Calculations on the reaction [C5HF6O2]* + Mo(CO)6 → [C5HF6O2]Mo(CO)5* + CO at a full inhibitor layer of hexafluoroacetylacetone (enol) (bound by Hhfac → C5HO2F6* + ½ H2; 2.0 per nm²) on clean tungsten (110) surface (1.48 nm² of surface per supercell) with r²SCAN+rVV10 (remark: not checked against measurements) yield a ΔE, separated reactants → adsorbed products of -0.77 eV. With ωB97M-V//r²SCAN+rVV10, we obtain for the reaction OH* + PhCOOH → C7H5O2* + H2O (PhCOOH = benzoic acid) on amorphous Al₂O₃ with 7.2×10¹⁴ OH/cm² (1.11 nm² of surface per supercell) (remark: not checked against measurements; one patch of a glass that a learned potential made; the slab has a lower form) a ΔE, separated reactants → adsorbed products of -1.21 eV. With rev-vdW-DF2//r²SCAN+rVV10, we obtain for the reaction Hf(NMe2)4 → Hf(NMe2)3* + NMe2* (Hf(NMe2)4 = tetrakis(dimethylamido)hafnium) at a full inhibitor layer of benzotriazole (bound by benzotriazole → C6H5N3*; 1.9 per nm²) on bare Ru(0001) (1.57 nm² cell) (remark: not checked against measurements) a ΔE, separated reactants → adsorbed products of -1.19 eV. With rev-vdW-DF2, we obtain for the bond scission of adsorbed CH₃CO that gives CH₃C* and O* on copper (111) (remark: not checked against measurements) a reaction energy for separately adsorbed reactants and products of 0.90 eV. With RPBE//rev-vdW-DF2, we obtain for cleavage of oxygen from surface-bound CH₃CCC(CH₃)O, with CH₃CCCCH₃ and O both staying adsorbed, on RuAl(100) terminated by aluminum (remark: not checked against measurements) a reaction energy for separately adsorbed reactants and products of -0.22 eV. Calculations on the reaction CHCHCHCHC* → CHCHCHC* + CH* on Al/Rh-terminated RhAl(110) with rev-vdW-DF2 (remark: not checked against measurements) yield a reaction energy for separately adsorbed reactants and products of 0.68 eV. Calculations on cleavage of iodine from surface-bound SiF₂I₂, with SiF₂I and I both staying adsorbed, on NbSi₂(101̄2) terminated by silicon with rev-vdW-DF2 (remark: not checked against measurements) yield a reaction energy for separately adsorbed reactants and products of -1.62 eV. With RPBE//rev-vdW-DF2, we obtain for the reaction chain-C6* → 2 CCC* on Al-terminated θ-CuAl2(001) (chain-C6: a chain of bare carbon atoms) (remark: not checked against measurements; the surface itself rearranges) a reaction energy for separately adsorbed reactants and products of 0.34 eV. With r²SCAN+rVV10//rev-vdW-DF2, we obtain for breakdown of CH₂C already adsorbed on cobalt (0001) into CH₂* and adsorbed C (remark: not checked against measurements) a reaction energy for separately adsorbed reactants and products of 1.05 eV. Calculations on the reaction O-H* + Hf(OtBu)4 → O-Hf(OtBu)3* + tBuOH (Hf(OtBu)4 = tetrakis(tert-butoxo)hafnium) at a full inhibitor layer of acetic acid (bound by AcOH + OH* → C2H3O2* + H2O; 3.4 per nm²) on amorphous SiO₂ with 4.1×10¹⁴ OH/cm² (1.45 nm² of surface per supercell) with HSE06-D3(BJ)//r²SCAN+rVV10 (remark: not checked against measurements; one patch of a glass that a learned potential made; the separated products may be too high; the slab has a lower form) yield a reaction energy between isolated reactants and isolated products of -0.60 eV. With r²SCAN+rVV10//rev-vdW-DF2, we obtain for the bond scission of adsorbed CH₃C(O)CHC(CH₂)O that gives CH₂C(O)CHC(CH₂)O* and H* on nickel (111) (remark: not checked against measurements) a reaction energy for separately adsorbed reactants and products of -0.01 eV. Calculations on the bond scission of adsorbed C₂H₅ that gives CH₃CH* and H* on platinum (111) with RPBE//rev-vdW-DF2 (remark: not checked against measurements) yield a reaction energy for separately adsorbed reactants and products of 0.19 eV.